First-principles data

* Ag4Al in I4/m, No. 87: DFT (r2SCAN) E_f -0.03 eV per atom
* SrAu2AgZn2 in P-3m1, No. 164, neutral Au self-interstitial, 36-atom host supercell: DFT (r2SCAN) mean density of states in a window of roughly ±0.4 eV centred on E_F 0.368 states/eV per atom